| compound | symmetry | case | method | ionization energy [eV] |
|---|---|---|---|---|
| CaAl2O(BO3)2 (01-18) | R-3c | O-terminated, with Al, O and O beneath, from the bulk band edges | HSE06 | 8.46 |